DFT results

isolated slab with 6 metal-atom layers built from bulk ferroelectric Pca21 ZrO₂ in the (010) orientation, polar axis c, bare 2×1 supercell (54 Å²), 1 La_Zr and 1 H_i in the outermost cation layer | r2SCAN on r2SCAN+rVV10 geometries (remark: not checked against measurements) | solution energy relative to hexagonal La₂O₃, H₂O and monoclinic ZrO₂: -2.045 eV per La | dopant-induced shift in the vacuum-level step ΔE_vac (dopant side minus far side): -1.68 eV
free-standing (001) slab of antipolar orthorhombic (Pbca) Hf₀.₅Zr₀.₅O₂ with 6 cation layers, hkl in the 10.0 × 5.2 × 5.1 Å setting, alternating-plane Hf/Zr ordering, unpassivated, 2 La-substituted Hf sites and 1 O vacancy per 53 Å² cell, dopants in the first cation layer from the surface | LDA on r2SCAN+rVV10 geometries (remark: not checked against measurements) | energy of solution of lanthanum from hexagonal La₂O₃, forming monoclinic HfO₂: -0.935 eV per La | dopant-induced shift in the vacuum-level step ΔE_vac (dopant side minus far side): -1.32 eV